A Zn atom (neighbours O at 1.86, 1.94, 2.14 and 2.17 Å; H at 1.76 Å; nearest metal Zn at 2.87 Å; 1.76 Å from the defect) at interstitial H (charge 0; as H on metal; nearest metals Zn at 1.8 Å, Ga at 3.1 Å, Zn at 3.2 Å, In at 3.2 Å and In at 3.3 Å) in a-InGaZnO4 (low density, 5.24 g/cc) was studied in HSE06 on r2SCAN geometries (remark: a learned potential made the glass; the isotropic part lacks core polarization; this form is never the stable one in HSE06), where its isotropic ⁶⁷Zn hyperfine coupling equals -82.0 MHz, its principal ⁶⁷Zn hyperfine value (smallest in size) equals -62.0 MHz, its principal ⁶⁷Zn hyperfine value (middle in size) equals -84.0 MHz and its principal ⁶⁷Zn hyperfine value (largest in size) equals -101 MHz.